GaN, substitutional tin impurity at the gallium site paired with a substitutional oxygen impurity at the nitrogen site, net charge 0 e by DFT-r2SCAN => Bader charge of N (mean over 2 atoms 3.5 Å from the defect's centre) -1.61 e, Bader charge of N (mean over 2 atoms 3.7 Å from the defect's centre) -1.60 e, Bader charge of Ga (mean over 2 atoms 4.1 Å from the defect's centre) 1.62 e, Bader charge of Ga (one atom 4.2 Å from the defect's centre) 1.62 e
β-Si$_{3}$N$_{4}$(0001) slab terminated by 6.0 NH$_{2}$ and 6.0 NH per square nanometer of surface, surface N atom (bonded to 2 Si, and to Hf of the adsorbate; 1.5 Å below the adsorbate-free surface's top heavy atom) beside the adsorbed product of the step N-HfCl3* + NH3 → N-HfCl2(NH2)* + HCl (earlier: HfCl4 binds at N-H and loses Cl as HCl), coverage = 0.67/nm2 by r2SCAN on r2SCAN+rVV10 geometries (remark: the product may have lower forms) => Bader charge of N (ground state) -2.13 e, Bader charge of N (with the core hole, counting its charge) -1.62 e
bixbyite In$_{2}$O$_{3}$ (Ia$\bar{3}$, no. 206), substitutional nitrogen impurity at the oxygen site paired with a substitutional fluorine impurity at the oxygen site, charge 0, atom: N with 4 In at 2.12 to 2.17 Å, part of the defect by DFT-r2SCAN => Bader charge of N (ground state) -1.48 e
clean (10$\bar{1}$0) surface of AlN, surface N atom (bonded to 3 Al, and to Hf of the adsorbate; level with the adsorbate-free surface's top heavy atom) beside the adsorbed product of the step Hf(NMe2)4 → Hf(NMe2)3* + NMe2*, coverage = 1.08/nm2 by r2SCAN on r2SCAN+rVV10 geometries (remark: the product may have lower forms) => Bader charge of N (ground state) -2.19 e, Bader charge of N (with the core hole, counting its charge) -1.66 e